Computed values

With vdW-DF2, we obtain for C substituting for N in layered hexagonal AlN [P63/mmc] (1 in 24) (remark: doubtful: it includes the strain energy of another functional's geometry) a substitutional energy of 4.16 eV.
Calculations on a substitutional carbon impurity at the nitrogen site (site 1 of 6) in Nb3TiHf2N6 [#156] (1/24 substitution) with DFT (r2SCAN) yield a substitutional energy of 1.37 eV.
With DFT (r2SCAN), we obtain for a substitutional indium impurity at the cadmium site in Hg2CdS3 [#156] (1/4 substitution) (remark: doubtful: it includes the strain energy of another functional's geometry) a substitutional energy of 0.35 eV.
With MACE-MPA-0+D3(BJ) (machine-learned potential), we obtain for a substitutional phosphorus impurity at the sulfur site (site 1 of 5) in Mo4S5Te3 [#156] (1/20 substitution) a substitutional energy of 1.52 eV.
Calculations on As substituting for Zn in Li3Zn [Fm-3m] (1 in 8) with DFT (r2SCAN) yield a substitutional energy of -2.51 eV.
With DFT (PBEsol), we obtain for a substitutional gallium impurity at the tin site (site 2 of 3) in Sn3HfO8 [#47] (1/6 substitution) a substitutional energy of 1.76 eV.
Calculations on Hf substituting for Sc (site 2 of 2) in YSc2Al2N5 [R3m] (1 in 8) with MACE-MPA-0 (machine-learned potential) yield a substitutional energy of -0.64 eV.
With DFT (r2SCAN), we obtain for a substitutional zinc impurity at the indium site (site 1 of 2) in AlGaIn2Sb4 [#156] (at a (0001) biaxial strain of -2.4% (ordered structure's axes), site fraction 1/8) a substitutional energy of 0.02 eV.
With DFT (PBE), we obtain for Cd substituting for In (site 1 of 2) in Sc4In3N7 [C2/m] (1 in 6) a substitutional energy of 1.56 eV.
With DFT (LDA), we obtain for Bi substituting for Te (6-fold site) in Sn2GeSeTe2 [P3m1] (1 in 8) (remark: doubtful: it includes the strain energy of another functional's geometry) a substitutional energy of 0.84 eV.
Calculations on a substitutional bromine impurity at the sulfur site (site 4 of 4) in Zn3Cd2S4Se [#8] (1/12 substitution) with PET-OMat-S+D3(BJ) (machine-learned potential) yield a substitutional energy of 0.89 eV.
Calculations on a substitutional lithium impurity at the mercury site in HgZn2SeTe2 [#119] (1/5 substitution) with DFT (PBEsol) (remark: doubtful) yield a substitutional energy of -0.76 eV.
With DFT (PBEsol), we obtain for a substitutional gallium impurity at the manganese site in L12 MnNi3 (1/8 substitution) a substitutional energy of -0.97 eV.
With PBE+D3, we obtain for a substitutional mercury impurity at the aluminum site in AlB2P3 [#36] (1/12 substitution) (remark: doubtful: it includes the strain energy of another functional's geometry) a substitutional energy of 2.00 eV.
Calculations on a substitutional iodine impurity at the selenium site in yttrium monoselenide (YSe) [#139] (biaxial ε∥ = -2.4% on (001), doping level 1/16) with DFT (LDA) (remark: doubtful: it includes the strain energy of another functional's geometry) yield a substitutional energy of 2.46 eV.
With DFT (PBEsol), we obtain for a substitutional phosphorus impurity at the arsenic site (site 2 of 3) in Ga2Al2As3Bi [#6] (1/12 substitution) a substitutional energy of -0.10 eV.
With DFT (PBEsol), we obtain for a substitutional vanadium impurity at the titanium site (site 1 of 2) in Ti3Zr2N5 [#166] (1/12 substitution) a substitutional energy of 1.63 eV.
With DFT (LDA), we obtain for a substitutional iron impurity at the gallium site (site 1 of 3) in Ga3InTe4 [#156] (1/12 substitution) (remark: doubtful: it includes the strain energy of another functional's geometry) a substitutional energy of 2.15 eV.
Calculations on W substituting for Ti in TiCoGa5 [P4/mmm] (1 in 4) with DFT (LDA) (remark: doubtful: it includes the strain energy of another functional's geometry) yield a substitutional energy of 2.82 eV.
With MACE-MPA-0 (machine-learned potential), we obtain for Ge substituting for Al (4-fold site) in a sheet of CuAl2S4 (1 in 8) a substitutional energy of 2.65 eV.
Calculations on a substitutional bismuth impurity at the tin site in stannic selenide (SnSe2) [#141] (1/8 substitution) with DFT (PBE) yield a substitutional energy of 0.66 eV.
With DFT (LDA), we obtain for As substituting for Si (site 5 of 9) in GeSi9 [R3m] (1 in 36) (remark: doubtful: it includes the strain energy of another functional's geometry) a substitutional energy of 0.36 eV.
With r²SCAN+rVV10, we obtain for N substituting for O (1-fold site) in Zn4SnSiO8 [F-43m] (1 in 32) (remark: doubtful: it includes the strain energy of another functional's geometry) a substitutional energy of 4.79 eV.
Calculations on a substitutional bismuth impurity at the cadmium site (site 2 of 3) in ZnCd5Se6 [#146] (1/10 substitution) with AM05 yield a substitutional energy of 1.90 eV.